Task: estimate the HSE06 result for Np$_2$Te$_5$ (P4$_2$/nmc, no. 137) (+1.5% uniaxial strain along [110], other dimensions held).
Answer: calculated band gap 0.00 eV